Calculations on In<sub>7</sub>Pb<sub>2</sub> (P-31m) with PBEsol yield an atomic volume of 26.7 Å3/atom.
With PBEsol, we obtain for In<sub>3</sub>NAs<sub>2</sub> (P3m1) (uniaxial strain ∥ [0001]: +3%) (remark: doubtful) a phonon-limited basal-plane resistivity at 300 K of 62.10 μΩ·cm, a c-axis resistivity due to electron-phonon scattering at 300 K of 149.0 μΩ·cm, a λ of 0.166 and a mean free path of electrons at 300 K of 11.53 nm.
Calculations on NaLiSrBr4 (Cm, monoclinic) (at 2 GPa) with PET-OMAD-S (machine-learned potential) yield an atomic volume of 27.0 Å3/atom.
Calculations on LiZrRuAs (F-43m) with PBEsol yield an average electron effective mass of 0.37 m₀.
Calculations on MnHgCl<sub>2</sub> (C2/m) with HSE06 (remark: doubtful: it relaxed to a cell whose proportions differ from the given one's by over 8%) yield an atomic volume of 31.5 Å3/atom.
With AM05, we obtain for Mo<sub>4</sub>Ru<sub>3</sub>Al (P4/mmm) (keeping the Ta<sub>4</sub>Ru<sub>3</sub>Al lattice) a density of electronic states g(E) within roughly 0.2 eV on either side of the Fermi level of 1.036 states/eV per atom.
Calculations on NbFePtPd (I-4m2) with PET-OMat-S (machine-learned potential) yield an isotropic shear modulus μ (Hill approximation) of 71.89 GPa, an isotropic Young's modulus in the Voigt–Reuss–Hill (VRH) scheme of 190.9 GPa, a single-crystal elastic constant C11 of 248.9 GPa, a single-crystal elastic constant C12 of 176.4 GPa, a single-crystal elastic constant C13 of 151.0 GPa and a single-crystal elastic constant C33 of 217.7 GPa.
Calculations on CsCu<sub>2</sub>BiCl<sub>6</sub> (R-3) with SevenNet-0 (machine-learned potential) yield a single-crystal elastic constant C44 of 3.29 GPa, a Poisson's ratio (Voigt–Reuss–Hill average) of 0.391, a longitudinal wave velocity of the polycrystalline aggregate of 2.283 km/s, a S-wave velocity of the polycrystalline material of 0.965 km/s and an elastic-constant Debye temperature T<sub>D</sub> of 100.2 K.
With PET-OMAD-S (machine-learned potential), we obtain for ordered Mg<sub>0.5</sub>Hg<sub>0.5</sub>Te (P3m1) (remark: without LO-TO splitting) a maximum zone-center phonon frequency (no LO-TO splitting) of 240 cm-1.
With HSE06, we obtain for CdB<sub>2</sub>ZrS<sub>3</sub>O<sub>3</sub> (P1) (remark: without LO-TO splitting) a maximum zone-center phonon frequency (no LO-TO splitting) of 1298 cm-1.
Calculations on hexagonal MnCoGe (biaxially strained by +1.6% in the (10-10) plane) with HSE06 (remark: without LO-TO splitting) yield a maximum zone-center phonon frequency (no LO-TO splitting) of 253 cm-1.
With LDA, we obtain for Mn<sub>6</sub>GaSn<sub>2</sub>Si<sub>3</sub> (Cmmm) a density of electronic states g(E) within roughly 0.4 eV on either side of the Fermi level of 1.027 states/eV per atom, an electron spin polarization in an energy window around E<sub>F</sub> of -37.32 % and a maximum local spin moment of 1.449 μ_B.